DFT results

r2SCAN run on RbLi2I2Br (Imm2) finished: formation energy from the elements = -1.6 eV per atom
HSE06 run on LaAc3Al4O12 (Im-3m) finished: formation energy from the elements = -3.4 eV per atom
r2SCAN run on ordered Na3BiMgHg0.5Cd0.5O6 (P2) finished: formation energy from the elements = -1.6 eV per atom
r2SCAN run on La5Rh3 (Pnma) finished: formation energy from the elements = -0.6 eV per atom
r2SCAN+rVV10 run on CaGeAs2 (I-42d) finished: formation energy from the elements = -0.6 eV per atom
r2SCAN run on MgAu2O4 (I41) finished: formation energy from the elements = -1.0 eV per atom
r2SCAN+rVV10 run on La4GeSe3 (Pm-3m) finished: formation energy from the elements = -2.0 eV per atom
r2SCAN+rVV10 run on CdBeTe2 (I-42d) finished: formation energy from the elements = -0.5 eV per atom
r2SCAN run on RuAl3 (Pm-3m) finished: formation energy from the elements = -0.4 eV per atom
r2SCAN+rVV10 run on Mg2CdAs2 (P3m1) finished: formation energy from the elements = -0.6 eV per atom
r2SCAN run on LiCa2NiN2 (Pmmm) finished: formation energy from the elements = -0.8 eV per atom
r2SCAN run on VWC (P21212) finished: formation energy from the elements = -0.3 eV per atom
r2SCAN+U+rVV10 run on CuBeF4 (P21/c) finished: formation energy from the elements = -2.7 eV per atom
r2SCAN run on LuBiTe3 (Fddd) finished: formation energy from the elements = -0.9 eV per atom
r2SCAN+D4 run on C10H8B2F2 (P-1) finished: formation energy from the elements = -0.2 eV per atom
r2SCAN run on ScPtAl (Pnma) finished: formation energy from the elements = -1.2 eV per atom
HSE06 run on Ge3P5 (C2/m) finished: formation energy from the elements = 0.0 eV per atom
r2SCAN+rVV10 run on KSb2O4 (Fd-3m) finished: formation energy from the elements = -1.2 eV per atom
r2SCAN run on KTeO3 (Fm-3m) finished: formation energy from the elements = -1.3 eV per atom
r2SCAN run on Li5AgTa2Te8 (P-42m) finished: formation energy from the elements = -0.7 eV per atom
r2SCAN+rVV10 run on Hf2Te3 (R-3) finished: formation energy from the elements = -0.9 eV per atom
LDA run on TlSb2O6 (P-31m) finished: formation energy from the elements = -1.5 eV per atom
r2SCAN run on ScZr2N3 (Immm) finished: formation energy from the elements = -2.1 eV per atom
HSE06 run on Ag2BeGeTe4 (I-42m) finished: formation energy from the elements = -0.2 eV per atom
r2SCAN run on FeNi8 (C2/m) finished: formation energy from the elements = -0.1 eV per atom
r2SCAN run on ScInO3 (R-3) finished: formation energy from the elements = -2.8 eV per atom
r2SCAN+rVV10 run on HfOS (Pnma) finished: formation energy from the elements = -2.7 eV per atom
HSE06 run on PtSiS (P213) finished: formation energy from the elements = -0.8 eV per atom
r2SCAN+rVV10 run on Rb2Ra5Pd2Te2 (P-3m1) finished: formation energy from the elements = -0.8 eV per atom
r2SCAN run on ZnGa3ON3 (P3m1) finished: formation energy from the elements = -0.9 eV per atom
r2SCAN run on Hf4V3C3Cl7F (P3m1) finished: formation energy from the elements = -1.6 eV per atom
r2SCAN run on Gd3ScO6 (Cmc21) finished: formation energy from the elements = -3.7 eV per atom